* AgCu [P4/mmm]: GGA-PBEsol electronic DOS in a window of about ±0.2 eV centered on the Fermi energy 0.287 states/eV per atom, mean magnitude of the group velocity on the Fermi surface 10.01 10⁵ m/s
* CoNiAl₅ [R3m]: GGA-PBEsol electronic DOS in a window of about ±0.2 eV centered on the Fermi energy 0.458 states/eV per atom, DOS spin polarization near E_F -8.03 %, largest single-site spin moment (m_max) 0.514 Bohr magnetons
* Sr₂Au₄AgSn₃ [P4̄m2], biaxially strained by +2% in the (001) plane: DFT-LDA electronic DOS in a window of about ±0.2 eV centered on the Fermi energy 0.363 states/eV per atom
* La₄NiPdN₄ [Cmmm], biaxially strained by +2.4% in the (001) plane: GAM electronic DOS in a window of about ±0.2 eV centered on the Fermi energy 0.239 states/eV per atom
* FePt₆Cd [P4/mmm]: r2SCAN+SOC electronic DOS in a window of about ±0.2 eV centered on the Fermi energy 0.694 states/eV per atom, largest single-site spin moment (m_max) 3.468 Bohr magnetons, highest atom-resolved orbital moment m_L in absolute value 0.044 Bohr magnetons
* Au3Cu3Sn2 [Pmmm]: rev-vdW-DF2 electronic DOS in a window of about ±0.2 eV centered on the Fermi energy 0.350 states/eV per atom
* Ti₄Fe₅Ga [P4/mmm]: GGA-PBEsol electronic DOS in a window of about ±0.2 eV centered on the Fermi energy 0.404 states/eV per atom
* SrPdP [P63/mmc]: vdW-DF-cx electronic DOS in a window of about ±0.2 eV centered on the Fermi energy 0.652 states/eV per atom
* Ti₃MoAl₂ [P4/mmm]: TM electronic DOS in a window of about ±0.2 eV centered on the Fermi energy 0.664 states/eV per atom
* Cr₂GaC MAX phase: BLYP electronic DOS in a window of about ±0.2 eV centered on the Fermi energy 0.993 states/eV per atom
* Mo₂FeB₂ [P4/mbm], biaxially strained by +0.8% in the (110) plane: WC electronic DOS in a window of about ±0.2 eV centered on the Fermi energy 0.536 states/eV per atom, DOS spin polarization near E_F -32.00 %, largest single-site spin moment (m_max) 1.706 Bohr magnetons
* ZrTi₃Co₂Si₂ [Pm]: r2SCAN meta-GGA electronic DOS in a window of about ±0.2 eV centered on the Fermi energy 0.905 states/eV per atom